First-principles data

Q: What does PBE+D3(BJ) give for a neutral W vacancy in WMoO4 (P-6m2) (24-atom cell, from the pure elements)?
A: The defect formation energy is 5.20 eV.

Task: estimate the MACE-MPA-0 (machine-learned potential) result for a neutral Mg-site vacancy (V(Mg)) (site 1 of 2) in Mg2Sr (P63/mmc) (Mg-rich environment, 36 atoms per supercell).
Answer: defect formation energy 0.88 eV